First-principles data

crystal & case & method & remark & result \\
\hline
gaseous BMe2(dmp) & name: (3-dimethylaminopropyl)dimethylborane & ωB97M-V//ωB97X-D3(BJ) & - & C 2p component of the MO emptied upon vertical ionization 64 %; B 2p component of the MO emptied upon vertical ionization 18 %; H 1s component of the MO emptied upon vertical ionization 13 %; root-mean-square radius of the orbital emptied on vertical ionisation 1.8 Å \\
gaseous CoCp(C2Me2) & name: (2-butyne)(cyclopentadienyl)cobalt & ωB97M-V//ωB97X-D3(BJ) & a ground state's spin is unsure; spin-contaminated & C 2p component of the MO emptied upon vertical ionization 70 %; Co 3d component of the MO emptied upon vertical ionization 27 %; root-mean-square radius of the orbital emptied on vertical ionisation 2.0 Å \\